Calculated properties

Formula & Symmetry & Functional & Remark & Formation energy [eV atom⁻¹] & measured \\
\hline
Sn$_2$Pb$_3$Si$_3$ & P3m1, No. 156 & GGA-PBEsol & - & 0.22 & - \\
Cs$_2$Te & Fdd2, No. 43 & DFT-LDA & - & -1.15 & Cs2Te (Pnma): formation enthalpy = -361.42 kJ/mol, or -1.2486 eV/atom (solution calorimetry) \\
In$_2$GaAlAs$_4$ & Cm, No. 8 & PET-OMat-S (machine-learned potential) & - & -0.30 & - \\
NiAs-type MgSe & - & PET-OMAD-S+D3(BJ) (machine-learned potential) & - & -1.29 & MgSe (phase not stated): formation enthalpy = -65.2 kcal/mol (298 K) \\
BaPbTi$_2$O$_6$ & Pmm2, No. 25 & revTPSS & doubtful: it includes the strain energy of another functional's geometry & -2.73 & - \\
Fe5CoPtNi & P4/mmm & GGA-PBEsol & - & -0.02 & - \\
Ho$_2$PrCr$_6$Bi$_6$ & C2, No. 5 & GGA-PBE & - & 0.06 & - \\
Cs$_2$GeBrI$_5$ & I4mm, No. 107 & PW91 & doubtful: it includes the strain energy of another functional's geometry & -0.98 & - \\
PbCd$_3$Se$_2$Te$_2$ & R3m, No. 160 & r2SCAN meta-GGA & doubtful: it includes the strain energy of another functional's geometry & -0.52 & - \\
HfZrNb2O8 & C2/m & GGA-PBE & - & -2.95 & - \\
NiTa$_2$O$_6$ & P$\bar{1}$, No. 2 & GGA-PBEsol & - & -2.28 & - \\
PdNiCu$_4$Ga$_4$ & P4mm, No. 99 & SevenNet-0 (machine-learned potential) & doubtful: it relaxed to a cell whose proportions differ from the given one's by over 8% & -0.18 & - \\